Computed values

Formula	Space group	Case	Functional	Remark	Result
SrB5C2N2H3	Cmc21	Be on B's site	r2SCAN, against HSE06's band edges	-	defect's donor level, below the conduction-band bottom 1.40 eV; defect's acceptor level, above the valence-band top 1.06 eV; defect's deepest level, from the nearer band edge 1.06 eV
Se2S	C2, #5	H interstitial (H_i)	r2SCAN+rVV10, against HSE06's band edges	relaxed again to a volume 9% smaller than its try's	defect's donor level, below the conduction-band bottom 1.47 eV; defect's acceptor level, above the valence-band top 1.13 eV; defect's deepest level, from the nearer band edge 0.92 eV; formation energy of interstitial H⁺ at the valence-band top 0.78 eV
Cu2MgSiTe4	Pmn21, #31	H interstitial (H_i)	r2SCAN+rVV10, against HSE06's band edges	-	defect's donor level, below the conduction-band bottom 1.17 eV; defect's acceptor level, above the valence-band top 0.38 eV; defect's deepest level, from the nearer band edge 0.38 eV; formation energy of interstitial H⁺ at the valence-band top 1.42 eV
Y2MgSiO6	P21/c, #14	Cu interstitial (Cu_i)	r2SCAN, against HSE06's band edges	-	defect's donor level, below the conduction-band bottom 1.53 eV; defect's acceptor level, above the valence-band top 5.85 eV; defect's deepest level, from the nearer band edge 1.92 eV
In4AsP3	P63mc	interstitial H	r2SCAN+rVV10, against HSE06's band edges	-	defect's donor level, below the conduction-band bottom 0.22 eV; defect's acceptor level, above the valence-band top 0.98 eV; defect's deepest level, from the nearer band edge 0.22 eV; formation energy of interstitial H⁺ at the valence-band top 1.01 eV
ScAlO3	R3c	interstitial Cl	r2SCAN, against HSE06's band edges	-	defect's donor level, below the conduction-band bottom 3.84 eV; defect's acceptor level, above the valence-band top 2.81 eV; defect's deepest level, from the nearer band edge 2.81 eV
Ba2MgH6	R-3m, #166	Cs substituting for Ba (CsBa)	r2SCAN+rVV10, against HSE06's band edges	-	defect's donor level, below the conduction-band bottom 2.19 eV; defect's acceptor level, above the valence-band top 1.71 eV; defect's deepest level, from the nearer band edge 1.71 eV
ordered Ga0.75Al0.25N	Pm, #6	H interstitial (H_i)	r2SCAN, against HSE06's band edges	-	defect's donor level, below the conduction-band bottom 0.97 eV; defect's deepest level, from the nearer band edge 0.97 eV; defect's acceptor level, above the valence-band top 2.75 eV; formation energy of interstitial H⁺ at the valence-band top 0.15 eV